Computed values

1. intermetallic Hf2Ti7 [Amm2], (0 1 0) face, film thickness 20.4 Å: DFT-LDA density of states within about 0.2 eV of the Fermi level 1.237 states/eV per atom
2. intermetallic MnFeNi [I4mm]: r2SCAN+rVV10 (remark: not the ground state) density of states within about 0.2 eV of the Fermi level 0.559 states/eV per atom, mean Fermi velocity 4.471 10⁵ m/s, spin polarisation near the Fermi level -31.71 %, largest spin moment on one atom 3.242 μB
3. IrPtSi2 (iridium platinum silicide) [Pmc2_1], (0 1 0) face, film thickness 18.2 Å: DFT (PBE) density of states within about 0.2 eV of the Fermi level 0.181 states/eV per atom
4. Nb2Cr2CN [P4mm], (1 1 0) face, film thickness 8.6 Å: DFT (PBEsol) (remark: doubtful) density of states within about 0.2 eV of the Fermi level 0.617 states/eV per atom
5. intermetallic AuAg3, slab model of the (0001) surface, slab thickness of about 7 Å: DFT (PBE) (remark: doubtful) density of states within about 0.2 eV of the Fermi level 0.482 states/eV per atom
6. intermetallic W4Mo3 [I4/mmm], (1 1 0) face, film thickness 11.1 Å: DFT (PBEsol) (remark: doubtful) density of states within about 0.2 eV of the Fermi level 0.811 states/eV per atom
7. LiCoAs (lithium cobalt arsenide) [P4/nmm], (0 0 1) face, film thickness 6.1 Å: DFT (PBEsol) density of states within about 0.2 eV of the Fermi level 0.855 states/eV per atom
8. WIrO4 [P21/c], (001) surface, 5.2 Å film: r2SCAN meta-GGA density of states within about 0.2 eV of the Fermi level 0.562 states/eV per atom
9. Ta2NbC3 (tantalum niobium carbide) [I4/mmm]: DFT (PBEsol) density of states within about 0.2 eV of the Fermi level 0.283 states/eV per atom
10. Ir2NiSi6 (iridium nickel silicide) [I4/mmm], (1 0 0) face, film thickness 7.9 Å: DFT (PBEsol) (remark: doubtful) density of states within about 0.2 eV of the Fermi level 0.322 states/eV per atom
11. intermetallic AgCuIn6 [C2/m], (1 1 0) face, film thickness 7.8 Å: r2SCAN meta-GGA density of states within about 0.2 eV of the Fermi level 0.397 states/eV per atom
12. intermetallic NiAgAl2 [R-3m], (11-20) face, film thickness 7.0 Å: r2SCAN+rVV10 density of states within about 0.2 eV of the Fermi level 0.580 states/eV per atom
13. Nb2C [P-3m1], (10-10) surface, 10.8 Å film: DFT (PBEsol) density of states within about 0.2 eV of the Fermi level 0.688 states/eV per atom
14. C1b MnCoSb: DFT (PBE) density of states within about 0.2 eV of the Fermi level 0.598 states/eV per atom, mean Fermi velocity 3.226 10⁵ m/s, spin polarisation near the Fermi level 84.58 %, largest spin moment on one atom 3.184 μB
15. ZrTi2N3 (zirconium titanium nitride) [P-3m1]: DFT (PBEsol) density of states within about 0.2 eV of the Fermi level 0.355 states/eV per atom
16. SnSi2CGe2 [Imm2], (1 0 0) face, film thickness 7.7 Å: rev-vdW-DF2 (remark: doubtful) density of states within about 0.2 eV of the Fermi level 0.224 states/eV per atom
17. LaAu, (110) film, about 10 Å thick, with Y for the outermost La: PBEsol+SOC density of states within about 0.2 eV of the Fermi level 0.811 states/eV per atom
18. CsZr2As2 (cesium zirconium arsenide) [I4/mmm], (1 0 0) face, film thickness 4.5 Å: DFT (PBE) density of states within about 0.2 eV of the Fermi level 1.246 states/eV per atom
19. intermetallic Li2AuSn [F-43m], (1 1 0) face, film thickness 9.1 Å: DFT (PBEsol) density of states within about 0.2 eV of the Fermi level 0.349 states/eV per atom
20. intermetallic AuInSn [R-3m], (0001) face, film thickness 15.3 Å: r2SCAN meta-GGA density of states within about 0.2 eV of the Fermi level 0.400 states/eV per atom
21. IrO2 (iridium oxide) [P4_2/mnm], (0 0 1) face, film thickness 8.0 Å: DFT (PBE) density of states within about 0.2 eV of the Fermi level 0.887 states/eV per atom
22. Ta2MoSi6 (tantalum molybdenum silicide) [C222], (0 0 1) face, film thickness 13.1 Å: r2SCAN+rVV10 density of states within about 0.2 eV of the Fermi level 0.549 states/eV per atom
23. intermetallic ScPdZnAl [F-43m], (1 1 0) face, film thickness 9.0 Å: DFT (PBE) density of states within about 0.2 eV of the Fermi level 0.619 states/eV per atom
24. NbSe2 [P63/mmc], sheet, 2 layers: DFT-LDA density of states within about 0.2 eV of the Fermi level 0.865 states/eV per atom
25. FeB-type LaSi: PBE+D3(BJ) density of states within about 0.2 eV of the Fermi level 0.876 states/eV per atom
26. LaScSb (lanthanum scandium antimonide) [I4/mmm], (1 0 0) face, film thickness 9.0 Å: DFT (PBEsol) density of states within about 0.2 eV of the Fermi level 1.523 states/eV per atom
27. Pb, slab model of the (0001) surface, ≈15 Å thick, Pb → Ge substitution at the outermost Pb sites: DFT (PBEsol) density of states within about 0.2 eV of the Fermi level 0.544 states/eV per atom
28. intermetallic Cu3Sn, slab model of the (0001) surface, ≈9 Å thick, Sn → Rh substitution at the outermost Sn sites: PW91 (remark: doubtful) density of states within about 0.2 eV of the Fermi level 0.347 states/eV per atom
29. ordered Hf0.5Zr0.5C [P4/mmm], (1 1 0) face, film thickness 4.7 Å: DFT (PBE) (remark: doubtful) density of states within about 0.2 eV of the Fermi level 0.080 states/eV per atom
30. V [Im-3m]: DFT (PBE) density of states within about 0.2 eV of the Fermi level 1.714 states/eV per atom, mean Fermi velocity 4.062 10⁵ m/s
31. Ti2MoAl [Fm-3m], (110) surface, 11.1 Å film: DFT-LDA density of states within about 0.2 eV of the Fermi level 0.938 states/eV per atom
32. CoNi3Si2 (cobalt nickel silicide) [P2_1/m], (0 1 0) face, film thickness 3.7 Å: DFT-LDA density of states within about 0.2 eV of the Fermi level 1.082 states/eV per atom